1. O interstitial in amorphous InGaZnO$_{4}$ (cooling rate 3 K/ps), charge -2, as an oxide ion, with O bonded to Zn at 2.00 Å, In at 2.09 Å, In at 2.22 Å, Zn at 2.22 Å, Ga at 2.29 Å: r2SCAN (remark: a learned potential made the glass) highest harmonic vibrational frequency of the defect atoms (host fixed) 552 1/cm, AIM charge q(O) of that atom -1.31 e